silver tetrabromomercurate [I-4] was studied in DFT-PBEsol, where its V/N equals 30 A^3/atom.
Within DFT-PBEsol, a neutral Sr-site vacancy (12-fold site) in BaSr8As6 [R-3] (supercell size: 30 atoms, reference: pure elements) is found to have a defect formation enthalpy ΔH_f of 2.7 eV.
Within DFT-r2SCAN, the (10-10) surface of In2Ga4As3Sb3 [P31m] (12.7 Å film) is found to have an average distance from each atom to its closest neighbor of 2.525 Å, a film thickness (nucleus to nucleus) of 11.35 Å and a shortest interatomic distance of 2.400 Å.
Within HSEsol, a nanosheet of SrO4Cl2 [Ccce] (1L) is found to have a calculated E_g of 4.8 eV.
Within DFT-HSE06, Fr3KBr3Cl [Amm2] is found to have a calculated E_g of 5.0 eV.
Te substituting for S (site 2 of 8) in MoVSn2S8 [P3m1] (1 in 32) was studied in rVV10, where its a equals 3.446 Å, its cell parameter along the c axis equals 24.48 Å, its mean dopant–neighbour distance over the 3 closest atoms equals 3.102 Å and its per-atom volume change ΔV/V_0 equals 1.071 %.
Within HSE12, the (0 1 0) face of IrSb2 [P21/c] (6.6 Å slab) is found to have a calculated direct gap E_g,dir of 0.980 eV.
Within SevenNet-l3i5 (machine-learned potential), CsKIn2F6 [R3] is found to have an enthalpy of formation of -2.6 eV per atom.
A Pb-on-In substitution (site 3 of 3) in In3GaSe4 [Cm] (site fraction 1/12) was studied in r²SCAN+D3(BJ) (remark: doubtful), where its total spin magnetic moment of the cell equals 0.111 μB and its maximum spin magnetic moment on a single atom equals 0.014 μB.
Within DFT-HSE06, the neutral Sr self-interstitial in SrCaAg2 [Pmma] (supercell size: 32 atoms, reference: pure elements) (remark: doubtful: it includes the strain energy of another functional's geometry) is found to have a defect formation enthalpy ΔH_f of 2.8 eV.
Within DFT-r2SCAN, a neutral Ga-site vacancy (site 3 of 3) in In2Ga3P3As2 [R3m] (40 atoms/cell) is found to have an avg. 1NN radial relaxation around the defect (+ outward, − inward) of -0.089 Å and a largest displacement magnitude among host-lattice atoms of 0.410 Å.
The (101) surface of Fe4CoGa [P4/mmm] (10.8 Å film) was studied in DFT-HSE06 (remark: doubtful: it includes the strain energy of another functional's geometry), where its specific surface energy equals 1.8 J m-2.
Within LDA (VWN), Hf2Pt12AlGa [I4/mmm] (remark: doubtful: it includes the strain energy of another functional's geometry) is found to have an excess enthalpy over a mechanical mixture of P4/mmm HfPt6Ga and P4/mmm HfPt6Al of 0.604 meV atom⁻¹.
Within DFT-HSE06, a Se-on-P substitution in In4PAs2Sb [P-4m2] (site fraction 1/4) (remark: doubtful: it includes the strain energy of another functional's geometry) is found to have a ΔE_sub of 0.0 eV.
Within DFT-r2SCAN, Mn2FePtNi2 [P4mm] is found to have a net magnetic moment μ of 2.2 μ_B/atom.
Within DFT-PBEsol, La3CoGa3Sn2 [P-62m] is found to have a V/N of 23 A^3/atom.